Computed values

Within r2SCAN+rVV10, the reaction AsH2C(CH3)3(g) → AsHC(CH3)3* + H* (dissociative adsorption) at the two atoms of the upper terrace's last dimer (bare Si and bare Si) on bare Si(001)-(2×1) surface with rebonded SB steps (slab model with a 4.73 nm² lateral cell) (remark: not checked against measurements; a bare dimer is flat rather than buckled in some state; other bonds change too; the steps were kept buckled, though a level form with spins is lower in some methods) is found to have an adsorption energy prior to reaction, negative for binding of -1.64 eV.